a-In–Ga–Zn–O with cation ratio In:Ga:Zn = 10:1:1, O atom (bonded to 2 In, 1 Ga and 1 Zn; 2.75 Å from the defect) at an O vacancy holding one H (charge -1; as H on metal; the missing O was bonded to 2 In and 1 Ga; nearest metals In at 1.6 Å, In at 2.1 Å, Ga at 2.4 Å, Zn at 3.6 Å and In at 3.9 Å) | LAK on r2SCAN geometries (remark: such values missed their lab check; a learned potential made the glass; it may ionize in a larger cell; metals trap two of the electrons, and in HSE06 such forms are almost never as stable as charge +1) | ¹⁷O NMR quadrupolar coupling parameter C_Q 2.09 MHz
non-crystalline In2O3, O atom (bonded to 3 In; 2.69 Å from the defect) at an O vacancy holding two H (charge +2; as one H on metal and a hydroxyl; the missing O was bonded to 4 In; nearest metals In at 2.0 Å, In at 2.3 Å, In at 2.4 Å, In at 2.9 Å and In at 4.0 Å) | HSE06 on r2SCAN geometries (remark: such values missed their lab check; a learned potential made the glass) | ¹⁷O NMR quadrupolar coupling parameter C_Q 4.98 MHz
amorphous Ga-Zn oxide (Ga:Zn = 1:2), O atom (bonded to 1 Ga and 3 Zn at 1.87 to 2.08 Å), defect-free, quenched sample 5 | r2SCAN with semicore states (remark: such values missed their lab check; a learned potential made the glass) | ¹⁷O NMR quadrupolar coupling parameter C_Q -3.63 MHz
a-In–Ga–Zn–O with cation ratio In:Ga:Zn = 1:3:6, O atom (bonded to 1 Ga and 3 Zn; 3.62 Å from the defect) at an O vacancy holding one H (charge -1; as H on metal; the missing O was bonded to 1 In, 1 Ga and 2 Zn; nearest metals Zn at 1.6 Å, Zn at 1.8 Å, Ga at 2.2 Å, In at 2.3 Å and Zn at 2.6 Å) | HSE06 on r2SCAN geometries (remark: such values missed their lab check; a learned potential made the glass; it may ionize in a larger cell; metals trap two of the electrons, and in HSE06 such forms are almost never as stable as charge +1) | ¹⁷O NMR quadrupolar coupling parameter C_Q 1.90 MHz
amorphous indium zinc oxide with an atomic In:Zn ratio of 5:1, O atom (bonded to 3 In and 1 Zn; 2.85 Å from the defect) at an O vacancy holding one H (charge -1; as H on metal; the missing O was bonded to 4 In; nearest metals In at 1.9 Å, In at 2.0 Å, In at 2.3 Å, In at 2.9 Å and Zn at 3.7 Å) | LAK on r2SCAN geometries (remark: such values missed their lab check; a learned potential made the glass; it may ionize in a larger cell; metals trap two of the electrons, and in HSE06 such forms are almost never as stable as charge +1) | ¹⁷O NMR quadrupolar coupling parameter C_Q 4.29 MHz
amorphous indium gallium oxide with an atomic In:Ga ratio of 3:1, O atom (bonded to 2 In and 2 Ga; 2.92 Å from the defect) at an O vacancy (charge 0; the missing O was bonded to 3 In; nearest metals In at 1.6 Å, In at 2.2 Å, In at 2.6 Å, In at 2.8 Å and Ga at 3.0 Å) | HSE06 on r2SCAN geometries (remark: such values missed their lab check; a learned potential made the glass) | ¹⁷O NMR quadrupolar coupling parameter C_Q 3.40 MHz
amorphous indium zinc oxide with an atomic In:Zn ratio of 2:1, O atom (bonded to 3 In and 1 Zn at 2.07 to 2.20 Å), pristine, quenched model 3 | LAK on r2SCAN geometries (remark: such values missed their lab check; a learned potential made the glass) | ¹⁷O NMR quadrupolar coupling parameter C_Q -2.58 MHz
a-In–Ga–Zn–O with cation ratio In:Ga:Zn = 2:3:1, O atom (bonded to 2 In and 1 Ga; 3.60 Å from the defect) at an O vacancy holding two H (charge 0; as two H on metals; the missing O was bonded to 2 In and 1 Ga; nearest metals Ga at 1.8 Å, In at 2.1 Å, In at 2.5 Å, Ga at 3.0 Å and Zn at 3.0 Å) | r²SCAN (remark: such values missed their lab check; a learned potential made the glass) | ¹⁷O NMR quadrupolar coupling parameter C_Q 5.15 MHz | EFG asymmetry parameter η 0.21
amorphous gallium zinc oxide with an atomic Ga:Zn ratio of 1:5, O atom (bonded to 4 Zn; 3.53 Å from the defect) at an O vacancy holding two H (charge +2; as one H on metal and a hydroxyl; the missing O was bonded to 1 Ga and 3 Zn; nearest metals Ga at 1.8 Å, Zn at 1.9 Å, Zn at 2.5 Å, Ga at 3.2 Å and Zn at 3.2 Å) | r²SCAN (remark: such values missed their lab check; a learned potential made the glass) | ¹⁷O NMR quadrupolar coupling parameter C_Q 2.22 MHz | EFG asymmetry parameter η 0.28
amorphous In-Ga-Zn oxide (In:Ga:Zn = 5:1:6), O atom (bonded to 4 In; 3.36 Å from the defect) at an O vacancy (charge +2; the missing O was bonded to 1 In and 3 Zn; nearest metals Zn at 2.2 Å, In at 2.3 Å, Zn at 2.3 Å, Zn at 2.9 Å and Zn at 3.7 Å) | HSE06 on r2SCAN geometries (remark: such values missed their lab check; a learned potential made the glass; includes a lasting rearrangement of the glass) | ¹⁷O NMR quadrupolar coupling parameter C_Q -1.74 MHz
a-In–Ga–Zn–O with cation ratio In:Ga:Zn = 5:1:3, O atom (bonded to 1 Ga and 2 Zn at 1.82 to 2.10 Å), pristine, quenched model 5 | LAK on r2SCAN geometries (remark: such values missed their lab check; a learned potential made the glass) | ¹⁷O NMR quadrupolar coupling parameter C_Q 2.12 MHz
amorphous indium zinc oxide with an atomic In:Zn ratio of 1:1, O atom (bonded to 2 In and 2 Zn at 1.98 to 2.20 Å), pristine, quenched model 6 | LAK on r2SCAN geometries (remark: such values missed their lab check; a learned potential made the glass) | ¹⁷O NMR quadrupolar coupling parameter C_Q 3.55 MHz
amorphous In-Ga-Zn oxide (In:Ga:Zn = 1:2:1), O atom (bonded to 3 In and 1 Ga at 1.86 to 2.29 Å), defect-free, quenched sample 8 | LAK on r2SCAN geometries (remark: such values missed their lab check; a learned potential made the glass) | ¹⁷O NMR quadrupolar coupling parameter C_Q 1.65 MHz
amorphous indium zinc oxide with an atomic In:Zn ratio of 1:2, O atom (bonded to 2 In and 2 Zn; 3.95 Å from the defect) at an O vacancy holding one H (charge +1; as H on metal; the missing O was bonded to 3 In and 2 Zn; nearest metals Zn at 1.9 Å, In at 2.1 Å, In at 2.5 Å, In at 2.7 Å and Zn at 2.7 Å) | r²SCAN (remark: such values missed their lab check; a learned potential made the glass) | ¹⁷O NMR quadrupolar coupling parameter C_Q -3.31 MHz | EFG asymmetry parameter η 0.73
amorphous indium gallium oxide with an atomic In:Ga ratio of 2:1, O atom (bonded to 2 In and 1 Ga at 1.84 to 2.15 Å), pristine, quenched model 6 | r2SCAN with semicore states (remark: such values missed their lab check; a learned potential made the glass) | ¹⁷O NMR quadrupolar coupling parameter C_Q 5.10 MHz
amorphous Ga-Zn oxide (Ga:Zn = 1:1), O atom (bonded to 2 Ga and 1 Zn at 1.84 to 1.95 Å), defect-free, quenched sample 6 | r2SCAN with semicore states (remark: such values missed their lab check; a learned potential made the glass) | ¹⁷O NMR quadrupolar coupling parameter C_Q 4.45 MHz
amorphous In-Ga oxide (In:Ga = 1:5), O atom (bonded to 3 Ga at 1.83 to 1.95 Å) (the 2nd highest in coupling of 3 such), defect-free, quenched sample 7 | LAK on r2SCAN geometries (remark: such values missed their lab check; a learned potential made the glass) | ¹⁷O NMR quadrupolar coupling parameter C_Q 5.26 MHz
a-In–Ga–Zn–O with cation ratio In:Ga:Zn = 1:4:1, O atom (of a hydroxyl; neighbours Ga at 1.97 Å (which has 5 O), In at 2.15 Å (6 O), Zn at 2.21 Å (5 O); H at 0.997 Å; 1.0 Å from the defect) at interstitial H (charge +1; as a hydroxyl; nearest metals Zn at 2.5 Å, Ga at 2.6 Å, In at 2.6 Å, Ga at 2.8 Å and Ga at 2.8 Å) | r²SCAN (remark: such values missed their lab check; a learned potential made the glass; includes a lasting rearrangement of the glass) | ¹⁷O NMR quadrupolar coupling parameter C_Q -4.91 MHz | EFG asymmetry parameter η 0.84
amorphous indium zinc oxide with an atomic In:Zn ratio of 1:5, O atom (neighbours Zn at 2.02 Å (which has 3 O), Zn at 2.05 Å (4 O), Zn at 2.08 Å (4 O), Zn at 2.11 Å (4 O), Zn at 2.17 Å (4 O); 2.75 Å from the defect) at an O vacancy (charge 0; the missing O was bonded to 4 Zn; nearest metals Zn at 1.7 Å, Zn at 1.8 Å, Zn at 1.9 Å, Zn at 2.1 Å and Zn at 3.2 Å) | r²SCAN (remark: such values missed their lab check; a learned potential made the glass; it may ionize in a larger cell) | ¹⁷O NMR quadrupolar coupling parameter C_Q 2.17 MHz | EFG asymmetry parameter η 0.38
amorphous indium gallium oxide with an atomic In:Ga ratio of 1:1, O atom (bonded to 1 In and 2 Ga at 1.85 to 2.09 Å), pristine, quenched model 7 | LAK on r2SCAN geometries (remark: such values missed their lab check; a learned potential made the glass) | ¹⁷O NMR quadrupolar coupling parameter C_Q 5.32 MHz
a-In–Ga–Zn–O with cation ratio In:Ga:Zn = 3:2:1, O atom (bonded to 1 In and 2 Ga; 2.96 Å from the defect) at interstitial H (charge -1; as a hydroxyl; nearest metals Ga at 2.6 Å, Ga at 2.6 Å, In at 2.6 Å, Ga at 2.6 Å and In at 2.7 Å) | LAK on r2SCAN geometries (remark: such values missed their lab check; a learned potential made the glass; it may ionize in a larger cell; metals trap two of the electrons, and in HSE06 such forms are almost never as stable as charge +1) | ¹⁷O NMR quadrupolar coupling parameter C_Q 5.28 MHz
a-In–Ga–Zn–O with cation ratio In:Ga:Zn = 1:1:2, O atom (bonded to 2 Ga and 1 Zn; 2.54 Å from the defect) at interstitial H (charge -1; as H on metal; nearest metals Ga at 1.7 Å, In at 1.9 Å, Zn at 2.8 Å, Zn at 2.9 Å and Zn at 3.2 Å) | r²SCAN (remark: such values missed their lab check; a learned potential made the glass; usually not the lowest form at this charge) | ¹⁷O NMR quadrupolar coupling parameter C_Q 5.16 MHz | EFG asymmetry parameter η 0.66
a-In–Ga–Zn–O with cation ratio In:Ga:Zn = 4:1:1, O atom (bonded to 3 In and 1 Zn at 2.06 to 2.29 Å), pristine, quenched model 7 | LAK on r2SCAN geometries (remark: such values missed their lab check; a learned potential made the glass; the sign means little, as η is near 1) | ¹⁷O NMR quadrupolar coupling parameter C_Q -2.33 MHz
a-In–Ga–Zn–O with cation ratio In:Ga:Zn = 1:3:2, O atom (bonded to 2 Ga and 1 Zn; 2.82 Å from the defect) at interstitial H (charge -1; as H on metal; nearest metals Ga at 1.8 Å, Zn at 1.8 Å, Zn at 2.8 Å, In at 2.9 Å and Ga at 3.1 Å) | LAK on r2SCAN geometries (remark: such values missed their lab check; a learned potential made the glass; usually not the lowest form at this charge) | ¹⁷O NMR quadrupolar coupling parameter C_Q 4.11 MHz
amorphous In-Ga-Zn oxide (In:Ga:Zn = 2:1:1), O atom (bonded to 1 Ga and 3 Zn at 1.90 to 2.32 Å), defect-free, quenched sample 8 | LAK on r2SCAN geometries (remark: such values missed their lab check; a learned potential made the glass) | ¹⁷O NMR quadrupolar coupling parameter C_Q 2.11 MHz
amorphous InGaZnO4, O atom (bonded to 2 In and 2 Zn; 3.85 Å from the defect) at an O vacancy holding one H (charge -1; as H on metal; the missing O was bonded to 1 In, 1 Ga and 1 Zn; nearest metals Zn at 1.7 Å, In at 1.9 Å, Ga at 2.3 Å, Ga at 2.6 Å and Ga at 3.1 Å) | LAK on r2SCAN geometries (remark: such values missed their lab check; a learned potential made the glass; it may ionize in a larger cell; metals trap two of the electrons, and in HSE06 such forms are almost never as stable as charge +1) | ¹⁷O NMR quadrupolar coupling parameter C_Q -1.75 MHz
a-In–Ga–Zn–O with cation ratio In:Ga:Zn = 2:1:2, O atom (bonded to 2 In and 1 Ga; 3.32 Å from the defect) at an O vacancy holding one H (charge +1; as H on metal; the missing O was bonded to 1 In and 3 Zn; nearest metals Zn at 1.9 Å, Zn at 2.3 Å, Zn at 2.5 Å, In at 2.8 Å and Zn at 3.8 Å) | LAK on r2SCAN geometries (remark: such values missed their lab check; a learned potential made the glass) | ¹⁷O NMR quadrupolar coupling parameter C_Q 4.12 MHz
amorphous In-Ga-Zn oxide (In:Ga:Zn = 2:1:3), O atom (bonded to 4 Zn; 2.87 Å from the defect) at an O vacancy holding two H (charge +2; as one H on metal and a hydroxyl; the missing O was bonded to 1 Ga and 3 Zn; nearest metals Zn at 1.9 Å, Zn at 2.0 Å, Zn at 2.3 Å, Ga at 3.1 Å and Zn at 3.4 Å) | r²SCAN (remark: such values missed their lab check; a learned potential made the glass) | ¹⁷O NMR quadrupolar coupling parameter C_Q 2.86 MHz | EFG asymmetry parameter η 0.38
amorphous indium zinc oxide with an atomic In:Zn ratio of 1:3, O atom (bonded to 3 In and 1 Zn; 3.66 Å from the defect) at an O vacancy (charge +2; the missing O was bonded to 3 In and 1 Zn; nearest metals In at 2.0 Å, Zn at 2.3 Å, In at 2.4 Å, In at 2.7 Å and In at 3.5 Å) | HSE06 on r2SCAN geometries (remark: such values missed their lab check; a learned potential made the glass; includes a lasting rearrangement of the glass) | ¹⁷O NMR quadrupolar coupling parameter C_Q -2.05 MHz
non-crystalline Ga2O3, O atom (bonded to 3 Ga; 2.65 Å from the defect) at an O vacancy holding one H (charge +1; as H on metal; the missing O was bonded to 3 Ga; nearest metals Ga at 1.9 Å, Ga at 2.2 Å, Ga at 2.6 Å, Ga at 2.7 Å and Ga at 2.9 Å) | r²SCAN (remark: such values missed their lab check; a learned potential made the glass) | ¹⁷O NMR quadrupolar coupling parameter C_Q 5.19 MHz | EFG asymmetry parameter η 0.39
amorphous indium gallium oxide with an atomic In:Ga ratio of 1:2, O atom (bonded to 4 In; 3.44 Å from the defect) at an O vacancy (charge +2; the missing O was bonded to 2 In and 1 Ga; nearest metals In at 2.2 Å, In at 2.3 Å, Ga at 2.8 Å, Ga at 3.3 Å and Ga at 3.5 Å) | HSE06 on r2SCAN geometries (remark: such values missed their lab check; a learned potential made the glass; includes a lasting rearrangement of the glass) | ¹⁷O NMR quadrupolar coupling parameter C_Q 5.06 MHz